DFT results

MACE-MPA-0 (machine-learned potential) gives Cl_O in antiperovskite Ba3OSn (No. 221) (1-in-8 replacement) a substitutional energy of 2.8 eV.
HSE06+D3(BJ) gives a nanosheet of Hf3Se8Ta (No. 10) (1L nanosheet) (remark: doubtful: it includes the strain energy of another functional's geometry) a ΔH_f of -1.2 eV/atom.
HSEsol+SOC predicts that a (10-10) thin film of AuGa (ca. 10 Å thick, outermost gallium exchanged for lead) (remark: doubtful) has a work function φ of 4.0 eV.
PET-OMat-S (machine-learned potential) predicts that Co8Li3Si4Ti (No. 221) has a speed of sound (shear waves, polycrystal) of 4.240 km s⁻¹ and a θ_D^el of 637.0 K.
optB88-vdW predicts that P_Se in ordered Mg0.75Cd0.25Se (No. 215) (1-in-16 replacement) (remark: doubtful: it includes the strain energy of another functional's geometry) has a substitutional energy of 2.8 eV.
HSE06 hybrid DFT gives Mg_Zn in AlCa2Zn3 (No. 194) (1-in-18 replacement) a DOS within ~0.4 eV of E_F of 0.335 states/eV per atom.
TM gives ZrVSe4 (P2/m) a DOS within ~0.2 eV of E_F of 0.430 states/eV per atom, a spin polarisation of the electronic states near the Fermi level of 70.78 % and a largest local spin magnetic moment μ_spin of 1.321 μB.
OFR2 predicts that Rh3W (No. 194) has a DOS within ~0.4 eV of E_F of 0.715 states/eV per atom.
HSE06 hybrid DFT gives ordered Hf1.5Zr1.5CP (No. 8) (remark: doubtful: it includes the strain energy of another functional's geometry) a ΔH_f of -1.2 eV/atom.
PBEsol+U gives Ti_In in ordered In0.5Ga0.5AlO3 (No. 148) (1-in-4 replacement) a total magnetization of the cell of 0.999 μB and a largest local spin magnetic moment μ_spin of 0.897 μB.
r2SCAN meta-GGA predicts that AgGaSTe (No. 24) has a volume of 26 Å³/atom.
r2SCAN meta-GGA gives ordered K2AgAuSe0.5S1.5 (No. 44) an average distance d_avg from Se to the 3 nearest atoms of 2.615 Å.
HSE06 hybrid DFT gives Fe2GaAl (Pm-3m) a DOS within ~0.4 eV of E_F of 0.270 states/eV per atom, a spin polarisation of the electronic states near the Fermi level of -38.35 % and a largest local spin magnetic moment μ_spin of 2.715 μB.
r2SCAN meta-GGA gives the (110) surface of HfIr2Zn (Fm-3m) (8.8 Å film) a γ_surf of 2.2 J m⁻².
r2SCAN meta-GGA predicts that Zr3VMo2Ge4 (Amm2) has a volume of 17 Å³/atom.
GGA-PBEsol predicts that BaLaPd2Sb2 (No. 164) has a DOS within ~0.2 eV of E_F of 0.431 states/eV per atom, a modulus of rigidity (Hill average) of 25.30 GPa, a VRH-averaged elastic modulus E of 67.76 GPa, a C11 of 128.0 GPa, a C12 of 91.42 GPa and a C13 of 37.97 GPa.
HISS gives the (0 0 1) surface of Ca4Se5Y (No. 139) (14.6-Å-thick slab) a DOS within ~0.2 eV of E_F of 0.139 states/eV per atom.
r²SCAN+rVV10 predicts that the (0 0 1) surface of AuSbSn3 (No. 14) (17.8-Å-thick slab) (remark: doubtful: it includes the strain energy of another functional's geometry) has a γ_surf of 0.5 J m⁻².
r2SCAN meta-GGA predicts that Al2Co2NbTi (No. 6) has a unit-cell edge length a of 2.930 Å, a unit-cell edge length b of 4.254 Å, a cell length c of 6.794 Å, a mass per unit volume of 6.278 g/cm3, an average nearest-neighbor distance ⟨d_NN⟩ of 2.482 Å and an average distance d_avg from Nb to the 12 nearest atoms of 2.786 Å.
PET-OMat-S (machine-learned potential) gives Al_Fe (next to 8 Fe) in Fe9Ni2Pt (No. 123) (1-in-18 replacement) a substitutional energy of -0.9 eV.
GGA-PBEsol predicts that NaB6C (Amm2) has a speed of sound (shear waves, polycrystal) of 8.249 km s⁻¹ and a θ_D^el of 1349 K.
r2SCAN meta-GGA gives F_N in hexagonal Co3N (1-in-6 replacement) (remark: doubtful) a substitutional energy of -1.2 eV.
r2SCAN meta-GGA predicts that the (0 0 1) surface of CaMgS2 (No. 63) (10.9-Å-thick slab) has a computed band gap of 3.7 eV.
r2SCAN meta-GGA predicts that SSe5Sn5 (No. 12) has a DOS within ~0.4 eV of E_F of 0.385 states/eV per atom.